Simulation summary

neutral F atom interacting with a neutral Hg atom in vacuum, zero of energy at infinitely separated atoms, lowest electronic state obtained by scalar-relativistic r2SCAN (remark: not checked against measurements) => interaction energy (0.25 Å apart) 6956.8 eV, interaction energy (0.3 Å apart) 4473.8 eV, interaction energy (0.35 Å apart) 3006.3 eV, interaction energy (0.4 Å apart) 2102.4 eV, interaction energy (0.45 Å apart) 1511.0 eV, interaction energy (0.5 Å apart) 1103.8 eV
neutral Br atom interacting with a neutral Ir atom in vacuum, zero of energy at infinitely separated atoms, lowest electronic state obtained by scalar-relativistic PBE0 (remark: not checked against measurements; lacks spin-orbit coupling, which matters here) => interaction energy (1.1 Å apart) 133.7 eV, interaction energy (1.2 Å apart) 82.68 eV, interaction energy (1.3 Å apart) 50.82 eV, interaction energy (1.4 Å apart) 30.62 eV, interaction energy (1.5 Å apart) 17.70 eV, interaction energy (1.6 Å apart) 9.441 eV
neutral Ga atom interacting with a neutral Cd atom in vacuum, zero of energy at infinitely separated atoms, lowest electronic state obtained by scalar-relativistic r2SCAN (remark: not checked against measurements) => interaction energy (2.2 Å apart) 0.414 eV, interaction energy (2.4 Å apart) -0.181 eV, interaction energy (2.6 Å apart) -0.394 eV
neutral F atom interacting with a neutral Br atom in vacuum, zero of energy at infinitely separated atoms, lowest electronic state obtained by scalar-relativistic r2SCAN (remark: not checked against measurements) => interaction energy (1.6 Å apart) -2.259 eV
neutral Si atom interacting with a neutral Rh atom in vacuum, zero of energy at infinitely separated atoms, lowest electronic state obtained by scalar-relativistic Hartree-Fock (remark: not checked against measurements) => interaction energy (1.8 Å apart) 1.276 eV, interaction energy (2 Å apart) 0.003 eV
neutral Ar atom interacting with a neutral Au atom in vacuum, zero of energy at infinitely separated atoms, lowest electronic state obtained by scalar-relativistic CCSD(T) (remark: not checked against measurements) => interaction energy (1.6 Å apart) 12.18 eV, interaction energy (1.8 Å apart) 5.280 eV, interaction energy (2 Å apart) 2.343 eV, interaction energy (2.2 Å apart) 1.096 eV, interaction energy (2.4 Å apart) 0.543 eV, interaction energy (2.6 Å apart) 0.273 eV
an isolated pair of neutral Ne and Br atoms, lowest electronic state found, relative to the separate atoms by scalar-relativistic Hartree-Fock (remark: not checked against measurements) => interaction energy (1.6 Å apart) 6.578 eV, interaction energy (1.8 Å apart) 3.359 eV, interaction energy (2 Å apart) 1.693 eV, interaction energy (2.2 Å apart) 0.843 eV, interaction energy (2.4 Å apart) 0.414 eV, interaction energy (2.6 Å apart) 0.201 eV
neutral Ar atom interacting with a neutral Xe atom in vacuum, zero of energy at infinitely separated atoms, lowest electronic state obtained by scalar-relativistic Hartree-Fock (remark: the same calculation in r2SCAN missed its lab check on noble gases' repulsion below 80 eV) => interaction energy (0.6 Å apart) 1018.2 eV, interaction energy (0.7 Å apart) 621.1 eV, interaction energy (0.8 Å apart) 405.5 eV, interaction energy (0.9 Å apart) 277.0 eV, interaction energy (1 Å apart) 195.0 eV, interaction energy (1.1 Å apart) 139.1 eV
neutral Ca atom interacting with a neutral Zn atom in vacuum, zero of energy at infinitely separated atoms, lowest electronic state obtained by scalar-relativistic LDA (remark: not checked against measurements) => interaction energy (1.8 Å apart) 5.022 eV, interaction energy (2 Å apart) 2.791 eV, interaction energy (2.2 Å apart) 1.578 eV, interaction energy (2.4 Å apart) 0.815 eV, interaction energy (2.6 Å apart) 0.265 eV, interaction energy (2.8 Å apart) -0.035 eV
neutral Zr atom interacting with a neutral Lu atom in vacuum, zero of energy at infinitely separated atoms, lowest electronic state obtained by scalar-relativistic r2SCAN (remark: not checked against measurements) => interaction energy (0.8 Å apart) 572.1 eV, interaction energy (0.9 Å apart) 347.4 eV, interaction energy (1 Å apart) 213.6 eV
neutral B atom interacting with a neutral Se atom in vacuum, zero of energy at infinitely separated atoms, lowest electronic state obtained by scalar-relativistic PBE0 (remark: not checked against measurements) => interaction energy (0.1 Å apart) 11780.3 eV, interaction energy (0.125 Å apart) 8148.5 eV, interaction energy (0.15 Å apart) 5879.9 eV, interaction energy (0.2 Å apart) 3349.4 eV, interaction energy (0.25 Å apart) 2105.2 eV, interaction energy (0.3 Å apart) 1430.1 eV
neutral Sb atom interacting with a neutral Ir atom in vacuum, zero of energy at infinitely separated atoms, lowest electronic state obtained by scalar-relativistic Hartree-Fock (remark: not checked against measurements; lacks spin-orbit coupling, which matters here) => interaction energy (1.8 Å apart) 9.615 eV, interaction energy (2 Å apart) 3.359 eV, interaction energy (2.2 Å apart) 0.771 eV
neutral Ne atom interacting with a neutral Zn atom in vacuum, zero of energy at infinitely separated atoms, lowest electronic state obtained by scalar-relativistic PBE0 (remark: not checked against measurements) => interaction energy (2.8 Å apart) 0.084 eV, interaction energy (3 Å apart) 0.040 eV
an isolated pair of neutral Ga and Ru atoms, lowest electronic state found, relative to the separate atoms by scalar-relativistic ωB97M-V (remark: not checked against measurements) => interaction energy (0.3 Å apart) 8594.4 eV, interaction energy (0.35 Å apart) 5767.5 eV, interaction energy (0.4 Å apart) 3994.2 eV, interaction energy (0.45 Å apart) 2875.6 eV, interaction energy (0.5 Å apart) 2098.9 eV, interaction energy (0.6 Å apart) 1095.4 eV
an isolated pair of neutral C and Co atoms, lowest electronic state found, relative to the separate atoms by scalar-relativistic LDA (remark: not checked against measurements) => interaction energy (1.4 Å apart) -6.160 eV
neutral Ge atom interacting with a neutral Bi atom in vacuum, zero of energy at infinitely separated atoms, lowest electronic state obtained by scalar-relativistic Hartree-Fock (remark: not checked against measurements; lacks spin-orbit coupling, which matters here) => interaction energy (1.1 Å apart) 145.3 eV, interaction energy (1.2 Å apart) 93.51 eV, interaction energy (1.3 Å apart) 61.12 eV, interaction energy (1.4 Å apart) 40.33 eV, interaction energy (1.5 Å apart) 26.65 eV, interaction energy (1.6 Å apart) 17.51 eV
neutral Na atom interacting with a neutral I atom in vacuum, zero of energy at infinitely separated atoms, lowest electronic state obtained by scalar-relativistic r2SCAN (remark: not checked against measurements) => interaction energy (1.1 Å apart) 65.20 eV, interaction energy (1.2 Å apart) 43.62 eV, interaction energy (1.3 Å apart) 29.87 eV, interaction energy (1.4 Å apart) 20.69 eV, interaction energy (1.5 Å apart) 14.23 eV, interaction energy (1.6 Å apart) 9.481 eV
neutral Hg atom interacting with a neutral Bi atom in vacuum, zero of energy at infinitely separated atoms, lowest electronic state obtained by scalar-relativistic PBE0 (remark: not checked against measurements; lacks spin-orbit coupling, which matters here) => interaction energy (2 Å apart) 6.129 eV, interaction energy (2.2 Å apart) 2.597 eV, interaction energy (2.4 Å apart) 1.172 eV, interaction energy (2.6 Å apart) 0.403 eV, interaction energy (2.8 Å apart) 0.066 eV, interaction energy (3 Å apart) -0.059 eV
an isolated pair of neutral Zr and Pt atoms, lowest electronic state found, relative to the separate atoms by scalar-relativistic MP2 (remark: not checked against measurements; lacks spin-orbit coupling, which matters here; far from CCSD(T), as second order isn't enough) => interaction energy (1.6 Å apart) 7.014 eV, interaction energy (1.8 Å apart) -2.360 eV, interaction energy (2 Å apart) -5.679 eV
neutral Cu atom interacting with a neutral Kr atom in vacuum, zero of energy at infinitely separated atoms, lowest electronic state obtained by scalar-relativistic Hartree-Fock (remark: not checked against measurements) => interaction energy (1.2 Å apart) 45.99 eV, interaction energy (1.3 Å apart) 30.37 eV, interaction energy (1.4 Å apart) 20.21 eV, interaction energy (1.5 Å apart) 13.55 eV, interaction energy (1.6 Å apart) 9.167 eV, interaction energy (1.8 Å apart) 4.401 eV
neutral Br atom interacting with a neutral Ru atom in vacuum, zero of energy at infinitely separated atoms, lowest electronic state obtained by scalar-relativistic ωB97M-V (remark: not checked against measurements) => interaction energy (0.7 Å apart) 731.9 eV, interaction energy (0.8 Å apart) 454.2 eV, interaction energy (0.9 Å apart) 286.4 eV, interaction energy (1 Å apart) 179.9 eV, interaction energy (1.1 Å apart) 112.4 eV, interaction energy (1.2 Å apart) 70.40 eV
neutral Nb atom interacting with a neutral Ru atom in vacuum, zero of energy at infinitely separated atoms, lowest electronic state obtained by scalar-relativistic r2SCAN (remark: not checked against measurements) => interaction energy (0.3 Å apart) 10709.0 eV, interaction energy (0.35 Å apart) 7303.2 eV, interaction energy (0.4 Å apart) 5154.8 eV, interaction energy (0.45 Å apart) 3616.4 eV, interaction energy (0.5 Å apart) 2611.7 eV, interaction energy (0.6 Å apart) 1474.6 eV
an isolated pair of neutral H and Ta atoms, lowest electronic state found, relative to the separate atoms by scalar-relativistic Hartree-Fock (remark: not checked against measurements; lacks spin-orbit coupling, which matters here) => interaction energy (1 Å apart) 9.938 eV, interaction energy (1.1 Å apart) 5.639 eV, interaction energy (1.2 Å apart) 2.744 eV, interaction energy (1.3 Å apart) 0.794 eV, interaction energy (1.4 Å apart) -0.498 eV
neutral Sb atom interacting with a neutral Hf atom in vacuum, zero of energy at infinitely separated atoms, lowest electronic state obtained by scalar-relativistic PBE0 (remark: not checked against measurements; lacks spin-orbit coupling, which matters here) => interaction energy (1.1 Å apart) 183.6 eV, interaction energy (1.2 Å apart) 121.1 eV, interaction energy (1.3 Å apart) 80.29 eV, interaction energy (1.4 Å apart) 53.53 eV, interaction energy (1.5 Å apart) 35.59 eV, interaction energy (1.6 Å apart) 23.49 eV